{"formula": "Ba₈F₄₀LaRh₇", "sg": "No. 2", "xc": "r2SCAN", "formation energy per atom [eV/atom]": -2.99}
{"formula": "Cu₈NaO₁₆Sr₇", "sg": "No. 139", "xc": "r2SCAN+U", "formation energy per atom [eV/atom]": -1.85}